| Compound | Space group | Theory | Result |
|---|---|---|---|
| Zr$_{2}$TiNi | P4mm | DFT (r2SCAN) | single-crystal elastic constant C11 189 GPa; single-crystal elastic constant C12 72.6 GPa; single-crystal elastic constant C13 101 GPa; single-crystal elastic constant C33 137 GPa; single-crystal elastic constant C44 44.4 GPa; single-crystal elastic constant C66 35.5 GPa |
| CoNi$_{6}$Zn | P4/mmm | DFT (r2SCAN) | resistivity–mean free path product along the worst axis 12.2 ×10⁻¹⁶ Ω m²; spin polarization P of the electric current 59 % |
| Y$_{2}$PdIn$_{8}$ | P4/mmm | DFT (r2SCAN) | distance between the nearest palladium and indium atoms 2.78 angstrom; nearest-neighbour spacing d(In–In) 3.03 angstrom; distance between the nearest yttrium and indium atoms 3.23 angstrom |
| YSc$_{2}$Al | P4/mmm | DFT (r2SCAN) | ħω_p 2.99 eV; Fermi velocity v$_{F}$ (rms) 3.39 ×10⁵ m/s; ρλ 19.9 ×10⁻¹⁶ Ω m²; lowest plasma frequency ω$_{p}$ 2.81 eV; Drude plasma energy (maximum over directions) 3.08 eV; product of resistivity and electron mean free path along the most favourable axis 18.6 ×10⁻¹⁶ Ω m² |
| Sc$_{2}$AgGa$_{2}$ | C2/m | DFT (r2SCAN) | ħω_p 2.87 eV; Fermi velocity v$_{F}$ (rms) 3.50 ×10⁵ m/s; ρλ 22.7 ×10⁻¹⁶ Ω m²; lowest plasma frequency ω$_{p}$ 2.14 eV; Drude plasma energy (maximum over directions) 3.24 eV; product of resistivity and electron mean free path along the most favourable axis 18.3 ×10⁻¹⁶ Ω m² |
| LiFeAlH6 | P63 | DFT (r2SCAN) | distance between the nearest iron and hydrogen atoms 1.57 angstrom; distance between the nearest aluminum and hydrogen atoms 1.80 angstrom; distance between the nearest lithium and hydrogen atoms 1.85 angstrom |
| TlAcOBr$_{2}$ | P4/nmm | r2SCAN+rVV10 | energy offset between the first and second valence bands 0.08 eV |
| WPd2Au | P4/mmm | DFT (r2SCAN) | formation energy per atom -0.06 eV per atom |